Calculated properties

* ordered Ga₀.₂Al₀.₈As (Imm2, no. 44): HSE06@PBE computed band gap 2.07 eV